Simulation summary

* a-InGaZnO (In:Ga:Zn = 2:3:1), Ga atom (bonded to 4 O; 3.10 Å from the defect) at interstitial H (charge +1; as a hydroxyl; nearest metals In at 2.5 Å, In at 2.6 Å, In at 2.8 Å, In at 2.9 Å and Ga at 3.1 Å): HSE06 on r2SCAN geometries (remark: such values missed their lab check; a learned potential made the glass) quadrupole coupling C_Q of ⁷¹Ga 16.2 MHz
* 2H-MoTe2 (P63/mmc), Li on Mo's site, in the growth that favours it most, with chemical potentials relative to the elements of -1.77 eV for Li and -0.92 eV for Mo: r2SCAN+rVV10 with HSE06 band edges (remark: not checked against measurements) formation energy with Fermi level at valence band top (charge 0) 3.27 eV, formation energy with Fermi level at valence band top (charge -1) 3.74 eV, formation energy with Fermi level at valence band top (charge -2) 4.63 eV, formation energy with Fermi level at valence band top (charge -3) 5.68 eV, formation energy with Fermi level in mid gap 3.15 eV
* amorphous In-Ga-Zn oxide (In:Ga:Zn = 2:1:3), O atom (bonded to 3 In and 1 Zn at 1.99 to 2.21 Å) (the higher in coupling of 2 such), defect-free, quenched sample 5: HSE06 on r2SCAN geometries (remark: such values missed their lab check; a learned potential made the glass) quadrupole coupling C_Q of ¹⁷O 0.78 MHz
* gas-phase protolysis Co(EtCp)2 + HCOOH → Co(EtCp)(HCOO) + EtCpH, EtCpH: 1-ethylcyclopentadiene: ωB97M-V//ωB97X-D3(BJ) (remark: this method missed its lab check on activation energies; part of the path wasn't followed, so the barrier may be higher) activation enthalpy at 298 K (from separated reactants, doublet path) 79.3 kJ/mol
* amorphous ternary oxide containing gallium and zinc in a mole ratio of 5 to 1, O atom (of those within 4 Å) whose 1s level changes most at interstitial H (charge -1): r²SCAN (remark: such values missed their lab check; a learned potential made the glass; some sites include a lasting rearrangement of the glass; most sites probably have a lower form) size of the quadrupole coupling C_Q of ¹⁷O (mean over the 4 sites where it's bonded to 3 Ga and 1 Zn) 3.40 MHz
* CoCp2 adsorbed on bare AlN(10-10), molecular adsorption, coverage 1.08 nm⁻²: r2SCAN+rVV10 (remark: partly dissociated, with a bond stretched by over 18%; at best metastable, as a reacted form is lower in r2SCAN+rVV10) deformation energy of the surface 1.42 eV, deformation energy of the adsorbate 5.15 eV, interaction energy of the deformed adsorbate and surface -8.67 eV
* NH2-terminated α-cristobalite SiO2(101) at 4.9 NH2 nm⁻², etch step (*O)3SiF + HCl(g) → (*O)2SiClF + *OH (HCl breaking the Si-O back bond), lateral cell size: 1.63 nm²: r2SCAN+rVV10 (remark: the surface is metastable, as it has a lower form; charges from the smooth valence density) Bader charge of the reacting O atom at the transition state -1.51 e, Bader charge of the reacting Si atom at the transition state 3.19 e, Bader charge of the reacting Cl atom at the transition state -0.75 e, Bader charge of the reacting H atom at the transition state 0.67 e
* the gas-phase ligand exchange SnCl4 + Ga(CH3)3 → Sn(CH3)Cl3 + Ga(CH3)2Cl: PBE0-D3(BJ)//ωB97X-D3(BJ) (remark: not checked against measurements) reaction enthalpy at 298 K -84.5 kJ/mol
* β-Si3N4(0001) with 6.0 × 10¹⁴ Cl/cm² and 6.0 × 10¹⁴ NH/cm², etch step (*N)2SiCl2 + HF(g) → (*N)SiCl2F + *NH (HF breaking the Si-N back bond; once the site has reacted with 1 HCl; the site also has a dative bond to *NH2), lateral cell size: 1.50 nm²: r2SCAN+rVV10 (remark: includes the relief of any strain from the step before; one edge is a state of the slab's back; other bonds change too) theoretical gap of the thin slab with its surface states (with the products adsorbed) 4.62 eV
* wurtzite gallium(III) nitride, As_{N}–Mg_{Ga}, charge 0, spin 1/2, about C3v symmetry, nucleus: Ga with 3 N at 1.92 to 1.94 Å and 1 As at 2.29 Å, 2.29 Å from the atom with the most spin, mean of 3 alike: r2SCAN on HSE06 geometries quadrupole coupling eQVzz/h of ⁶⁹Ga 11.5 MHz, net spin on the atom (in its Voronoi cell) 0.013 electrons
* Cu(CH3) on η2-CuAl(001), Al/Cu termination, axes chosen so that b < c < a: optB88-vdW//rev-vdW-DF2 (remark: the same calculation in rev-vdW-DF2 missed its lab check) formation energy (against Cu(s), CH4(g) and H2(g)) 0.41 eV
* Mo(110) (clean), band of the umbrella of CH3 bonded to C (mixed with the antisymmetric deformation of CH3 bonded to C; the higher in wavenumber of 2 such; one mode per cell) at the reacting site after the step ZnEt2 → ZnEt* + Et*, slab model with a cell area of 1.1 nm²: rev-vdW-DF2 (remark: such values missed their lab check in r2SCAN+rVV10; the product may have lower forms) harmonic wavenumber 1528 cm-1
* amorphous ternary oxide containing gallium and zinc in a mole ratio of 1 to 5, O atom (bonded to 1 Ga and 2 Zn; 3.06 Å from the defect) at an O vacancy (charge +2; the missing O was bonded to 1 Ga and 3 Zn; nearest metals Zn at 2.0 Å, Zn at 2.4 Å, Zn at 2.6 Å, Ga at 2.6 Å and Zn at 3.0 Å): LAK on r2SCAN geometries (remark: such values missed their lab check; a learned potential made the glass) quadrupole coupling C_Q of ¹⁷O 2.67 MHz
* 4H-silicon carbide, Be_{Si}–Sc_{Si}, most stable geometry for each charge state: HSEsol (remark: not checked against measurements) lowest principal value of the elastic dipole (positive if it expands the crystal) (charge -1, Fermi level at the valence band top) -15.5 eV, middle principal value of the elastic dipole (positive if it expands the crystal) (charge -1, Fermi level at the valence band top) 10.6 eV, highest principal value of the elastic dipole (positive if it expands the crystal) (charge -1, Fermi level at the valence band top) 18.7 eV
* HfO2 (Pca21), N on O's site next to Sc on Hf's site, charge +1, spin 1/2, on the O site with 3 Hf at a mean 2.10 Å, about C1 symmetry, nucleus: O with 3 Hf at 2.04 to 2.13 Å, 2.56 Å from the atom with the most spin: HSE06 (remark: the electron may be partly the host's own) net p spin on the atom (in its PAW sphere) 0.025 electrons
* gaseous AlC9H23N2O in the saturated vapor over solid Al2(C7H17N2O)2(Me)4 (C7H17N2O has SMILES CN(C)CC([O-])CN(C)C), molecular crystal, space group P-1, 1 formula unit per primitive cell, hypothetical, built from the In analogue's crystal structure with In swapped out, one ordered configuration of a disordered crystal: r2SCAN-D4//rev-vdW-DF2 (remark: the same calculation in rev-vdW-DF2 missed its lab check on differences between like compounds; melting and decomposition are ignored; this method overstates metal-organics' vapor pressures, on average over tenfold) mole fraction (at the temperature where the vapor pressure is 1 Torr) 0.0023
* atomic Re on a single ZrS2 sheet (1T polytype, isolated adatom): PBEsol (remark: the same calculation in r2SCAN+rVV10 missed its lab check on metal adatoms) adsorption energy from the free atom (negative if bound) -5.670 eV
* InF3 (01-12) surface, ligand transfer F* + AlCl3 → Cl* + AlFCl2, which hands Cl to a top In atom (originally bonded to 6 F), in-plane supercell area: 1.17 nm2: HSE06-D3(BJ)//r2SCAN+rVV10 (remark: not checked against measurements) energy of the most strongly bound state found (relative to the separated reactants) -3.10 eV, reaction energy (from the most strongly bound state found to the separated products) 2.50 eV
* initially bare ZrN(100), after replacing 4.8 N per nm² by O, 0.84 nm² cell: rev-vdW-DF2//r2SCAN+rVV10 work function 2.90 eV, change in work function from the unmodified surface 0.18 eV
* amorphous Al2O3 on amorphous SiO2, O atom (bonded to 3 Si at 1.70 to 1.81 Å; 3.6 Å from the defect's centre; 3.6 Å into the amorphous SiO2 from the interface) at an O vacancy (charge +2; 2.9 Å into the amorphous SiO2 from the interface) in a stack: HSE06 ΔSCF (remark: atoms' shifts narrowly missed their lab check; one small model of the interface) core-level O 1s binding-energy shift (relative to the same atom without the defect) 3.41 eV
* gaseous HfOF2, name: difluorooxohafnium: binary-encounter-Bethe (BEB) theory on G0W0 levels//ωB97X-D3(BJ) (remark: not checked against measurements) total electron-impact ionization cross section at 100 eV 8.34 Å², total electron-impact ionization cross section at 200 eV 7.34 Å², total electron-impact ionization cross section at 500 eV 4.70 Å², total electron-impact ionization cross section at 1000 eV 2.95 Å²
* gaseous InCl3(NMe3), name: trichloro(trimethylamine)indium: binary-encounter-Bethe (BEB) theory on Hartree-Fock orbitals with an ωB97M-V threshold (remark: this method missed its lab check) peak total electron-impact ionization cross section 22.1 Å²
* (2×1)-reconstructed Ge(100) with SH/H-capped dimers (one of each per dimer), every SH on the same side of the row, etch step (*Ge)2(*GeH)Ge(SH) + H2O(g) → (*Ge)2Ge(OH)(SH) + *GeH2 (H2O breaking the Ge-Ge dimer bond), initial-state site: d(Ge–S) = 2.26 Å, d(Ge–Ge) = 2.45, 2.46, 2.50 Å, cell area 1.28 nm²: HSE06-D3(BJ)//r2SCAN+rVV10 (remark: r2SCAN+rVV10 missed its lab check on barriers) activation barrier (from the adsorbed state) 1.33 eV, transition-state energy (relative to the separated reactants) 0.95 eV, reverse barrier 0.89 eV
* reaction SiH3Cl* → SiH2Cl* + H* on Si-terminated tetragonal MoSi2(112) precovered with 1.8 C6H6 per nm², periodic surface cell of 1.65 square nanometres: rev-vdW-DF2 (remark: this method missed its lab check on clean surfaces' barriers; DFT didn't follow the whole path; the clean surface's cell may differ in width) energy of the transition state less that on the clean surface, both relative to the gas -0.07 eV